Simulation summary

When ordered SrZn2Al0.5Ga0.5Ge (Amm2) is calculated with PBEsol, the lowest ω_opt(Γ) (< 0 if imaginary) is 62.61 1/cm.